Compound	Symmetry	System	Theory	Remark	Smallest-magnitude principal value of the ¹¹⁵In hyperfine tensor [MHz]	A(¹¹⁵In) principal value (second largest in magnitude) [MHz]	Largest-magnitude principal value of the ¹¹⁵In hyperfine tensor [MHz]
bixbyite In2O3	Ia-3	N on O's site next to Si on In's site, charge +3, spin 1/2, on the In site with 6 O at a mean 2.19 Å, about C1 symmetry, nucleus: In with 5 O at 2.12 to 2.15 Å, 3.0 Å from the atom with the most spin	HSE06	the isotropic part lacks core polarization	-13.0	-15.3	-15.7
GaInO$_4$Zn	P2/m	O$_\text{i}$ center, Ga and Zn ordered in rows, charge -1, spin 1/2, about Cs symmetry, nucleus: In with 6 O at 2.12 to 2.24 Å, 5.96 Å from the atom with the most spin, mean of 2 alike	HSE06	this charge is never the stable one; the state is in doubt; the isotropic part lacks core polarization	-7.79	-10.4	-10.7